Computed values

MACE-MPA-0 (machine-learned potential) predicts that ordered Hf0.25Zr0.75B (space group Cm) has a transverse sound velocity vt of the polycrystalline aggregate of 3.650 km/s and a Debye temperature derived from elastic moduli of 506.9 K.
GGA-PBEsol gives RuPdAl2 (space group P4/mmm) a transverse sound velocity vt of the polycrystalline aggregate of 3.654 km/s and a Debye temperature derived from elastic moduli of 509.1 K.
GGA-PBEsol predicts that RuBiSe (space group P21/c) has a transverse sound velocity vt of the polycrystalline aggregate of 2.653 km/s and a Debye temperature derived from elastic moduli of 319.3 K.
HSEsol predicts that ReNiB2 (space group Amm2) has a transverse sound velocity vt of the polycrystalline aggregate of 3.453 km/s and a Debye temperature derived from elastic moduli of 556.7 K.